Calculated properties

Within r2SCAN+rVV10//rev-vdW-DF2, cyclo[C(CH2CH3)(SiI)CHCHCHCH]* → cyclo[C(CH2CH3)(Si)CHCHCHCH]* + I* on the Si-terminated (111) surface of CoSi2 (remark: the same calculation in rev-vdW-DF2 missed its lab check; the saddle has no imaginary mode on a rigid slab; an earlier saddle may be higher) is found to have an activation barrier from the adsorbed reactant of 0.43 eV. Within HSE06 on r2SCAN geometries, an In atom (bonded to 6 O at 2.12 to 2.48 Å) in amorphous multicomponent oxide with In, Ga and Zn cations in a mole ratio of 5:1:3 (defect-free, quenched sample 2) (remark: such values missed their lab check, which had only other elements; a learned potential made the glass) is found to have a quadrupole coupling C_Q of ¹¹⁵In of -168 MHz. Within DFT-r2SCAN, Sc substituting for Ga at the I1 intrinsic stacking fault on (0001) in hexagonal GaN (No. 186) (charge 0) (remark: not checked against measurements) is found to have a segregation energy (on the site nearest the fault plane, negative if bound) of 0.010 eV, a segregation energy (on the lowest site near the fault, negative if bound) of 0.003 eV and a change in the fault energy per 1% of sites (estimated for a dilute random solution) of 2.2 mJ/m². W substituting for Zr in free-standing monolayer 1T-ZrSe2 was studied in DFT-HSE06 (remark: such values missed their lab check), where its transition level above valence band (+2/+1) equals -0.09 eV, its transition level below conduction band (+2/+1) equals 1.29 eV, its transition level relative to the vacuum level (+2/+1) equals -6.26 eV, its transition level above valence band (+1/0) equals 0.28 eV, its transition level below conduction band (+1/0) equals 0.92 eV and its transition level relative to the vacuum level (+1/0) equals -5.90 eV.